At the vdW-DF3-opt1 level, LiIrS2 (R-3m) shows a ΔHf of -0.82 eV per atom.
At the optB86b-vdW level, VPd3Au2 (Cmmm) (remark: not the ground state; doubtful: it includes the strain energy of another functional's geometry) shows a ΔHf of -0.17 eV per atom.
According to optPBE-vdW, Mn2FeCo3Si6 (C2/m) has a ΔHf of -0.34 eV per atom.
According to N12, Ga4Te2SeS (R3m) (remark: doubtful: it includes the strain energy of another functional's geometry) has a ΔHf of -0.41 eV per atom.